First-principles data

When ZrO₂:(Sc,H) in the polar Pca2₁ phase, 6.25% cation-site Sc and 3.12% anion-site H (no applied stress, one SQS realization with cell contents Zr₃₀Sc₂O₆₂H₂) is calculated with r2SCAN+rVV10, the effective coordination number (ECN) of Sc is 6.9, the average bond length of Sc is 2.154 Å, the effective coordination number (ECN) of Zr is 6.7, the average bond length of Zr is 2.144 Å, the effective coordination number (ECN) of O is 3.4 and the average bond length of O is 2.142 Å.